First-principles data

crystal; space group; theory; remark; result
TiVMo2N2; No. 38; MACE-MPA-0 (machine-learned potential); without LO-TO splitting; highest zone-center phonon 595 cm⁻¹
MnPt7; No. 166; PBEsol; -; volume 14.8 Å³ per atom